Crystal & Space group & System & Functional & Remark & Result \\
\hline
Zr$_3$N & No. 167 & under biaxial strain of -0.75% in the (0001) plane & PET-OMAD-S (machine-learned potential) & without LO-TO splitting & highest phonon wavenumber at q = 0 (without LO–TO splitting) 526 cm⁻¹ \\
GaIn$_2$YN$_4$ & No. 139 & - & LDA & doubtful & near-Fermi-level density of states (DOS, window half-width ≈ 0.2 eV) 0.011 states/eV per atom \\